{"compound": "non-crystalline SiO2 with 4.1 surface OH groups per square nanometer", "system": "reaction Hthd → thd* + H* (by O-H scission, opening one of the surface's Si-O bonds; Hthd = 2,2,6,6-tetramethyl-3,5-heptanedione (enol)), 1.45 nm² cell", "method": "HSE06-D3(BJ)//r2SCAN+rVV10", "remark": "r2SCAN+rVV10 missed its lab check on barriers; one patch of a glass that a learned potential made; the slab has a lower form", "activation energy from the adsorbed state [eV]": 1.46, "energy of the transition state with respect to the separated reactants [eV]": 0.12}